Computed values

| Formula | Space group | Theory | Remark | Excess enthalpy over a mechanical mixture of Cm GeSi2C3 and Cm GeSn2C3 [meV atom⁻¹] |
|---|---|---|---|---|
| Ge2SnSi3C6 | P1 | hybrid DFT (HSE06) | doubtful: it includes the strain energy of another functional's geometry | 65.37 |